Calculated properties

Q: What does r²SCAN ΔSCF on r²SCAN+rVV10 geometries give for a C atom (in C3H9Al; bonded to 3 H and Al; C-Al 2.03 Å) of the adsorbed product of the step O-SiMe3* + Al2Me6 → O-Al2Me5* + SiMe4 (earlier: SiMe3(NMe2) binds at O-H and loses NMe2 as HNMe2) on α-cristobalite SiO₂ (101) with silanol number α_OH = 4.9 nm⁻² (single silanols) (at a coverage of 0.61/nm²) (remark: its lab check passed, but had no case like this; the product may have lower forms)?
A: The E_B(C 1s) (adsorbate-free surface E_vac = 0, calibrated to one experimental line) is 289.72 eV.

Task: estimate the RPBE ΔSCF on r²SCAN+rVV10 geometries result for a C atom (bonded to H and 2 C; one of 5 alike) of intact adsorbed benzaldehyde on Mo(110), with half a layer of O in threefold hollows (2×1) (coverage 0.89 per nm²) (remark: its lab check passed, but had no case like this).
Answer: C 1s binding energy (referenced to the Fermi level, calibrated to one measured line) 283.90 eV

Q: What does r²SCAN ΔSCF on r²SCAN+rVV10 geometries give for a C atom (bonded to 2 H, O and C) of intact adsorbed EtOH on clean monoclinic HfO₂(001) surface (at a coverage of 0.95/nm²) (remark: its lab check passed, but had no case like this; the surface is metastable, as it has a lower form; at best metastable, as a reacted form is lower)?
A: The E_B(C 1s) (adsorbate-free surface E_vac = 0, calibrated to one experimental line) is 292.59 eV.

Q: What does RPBE ΔSCF on r²SCAN+rVV10 geometries give for a C atom (bonded to 3 H and Al, and to Ru of the surface) of intact adsorbed AlMe3 on Ru(0001) slab with an ordered (2×2) overlayer of O adatoms in threefold hcp positions (¼ monolayer) (at a coverage of 0.99/nm²) (remark: its lab check passed, but had no case like this; partly dissociated, with a bond stretched by over 18%; at best metastable, as a reacted form is lower)?
A: The C 1s binding energy (referenced to the Fermi level, calibrated to one measured line) is 283.57 eV.

Task: estimate the RPBE ΔSCF on r²SCAN+rVV10 geometries result for a C atom (bonded to H, O and C, and to Ti of the surface) of intact adsorbed MeCHO on bare, unpassivated (100) TiN (at a coverage of 0.86/nm²) (remark: its lab check passed, but had no case like this).
Answer: C 1s binding energy (referenced to the Fermi level, calibrated to one measured line) 284.51 eV

Q: What does HSE06 ΔSCF on r²SCAN+rVV10 geometries give for a C atom (in C6H16NSi; bonded to 3 H and C; one of 4 alike) of reacted SiH3(NiPr2) (split into C6H16NSi (on Si) and H (on Si)) on clean Si(100)-p(2×2) surface with asymmetric dimers (at a coverage of 0.85/nm²) (remark: its lab check passed, but had no case like this; other products may be lower)?
A: The E_B(C 1s) (adsorbate-free surface E_vac = 0, calibrated to one experimental line) is 290.51 eV.

Q: What does r²SCAN ΔSCF on r²SCAN+rVV10 geometries give for a C atom (in C4H10Ga; bonded to 2 H, C and Ga; one of 2 alike) of the adsorbed product of the step O-H* + GaEt3 → O-GaEt2* + C2H6 on hydroxylated α-Al₂O₃(0001) (15.3 bridging OH/nm²) (at a coverage of 0.73/nm²) (remark: its lab check passed, but had no case like this; the product may have lower forms)?
A: The E_B(C 1s) (adsorbate-free surface E_vac = 0, calibrated to one experimental line) is 287.64 eV.

Q: What does PBEsol ΔSCF on r²SCAN+rVV10 geometries give for a C atom (bonded to 3 H and Si; one of 2 alike) of gaseous dichlorodimethylsilane (SiMe2Cl2) (free gas-phase molecule)?
A: The binding energy E_b of the carbon 1s level with respect to the vacuum level on a scale anchored to one measured peak is 290.57 eV and the C 1s BE shift from C with 4 bonded H neighbors in CH₄ vapor is -0.27 eV.

Q: What does PBEsol ΔSCF on r²SCAN+rVV10 geometries give for a C atom (in C6H5CoO; bonded to O and Co, and to 3 Ir of the surface) of reacted CoCp(CO)2 (split into C6H5CoO (on Ir) and CO (on Ir)) on Ir(111)-(2×2) with 0.25 ML of O in fcc sites (at a coverage of 0.98/nm²) (remark: its lab check passed, but had no case like this; other products may be lower)?
A: The C 1s binding energy (referenced to the Fermi level, calibrated to one measured line) is 285.79 eV.

Task: estimate the RPBE ΔSCF on r²SCAN+rVV10 geometries result for a C atom (in C6H5S; bonded to H and 2 C, and to W of the surface; C-C 1.44 to 1.47 Å, C-surface W 2.20 Å; one of 2 alike) of reacted PhSH (split into C6H5S (on W) and H (on W)) on pristine W(110) (at a coverage of 0.88/nm²) (remark: its lab check passed, but had no case like this; other products may be lower).
Answer: C 1s binding energy (referenced to the Fermi level, calibrated to one measured line) 283.97 eV

Task: estimate the r²SCAN ΔSCF on r²SCAN+rVV10 geometries result for a C atom (in C10H24N3W; bonded to 3 H and C; one of 6 alike) of the adsorbed product of the step N-H* + W(NtBu)2(NMe2)2 → N-W(NtBu)2(NMe2)* + HNMe2 on β-Si3N4(0001) with 6.0 NH2 and 6.0 NH per nm² (coverage 0.67 per nm²) (remark: its lab check passed, but had no case like this; the product may have lower forms).
Answer: E_B(C 1s) (adsorbate-free surface E_vac = 0, calibrated to one experimental line) 289.03 eV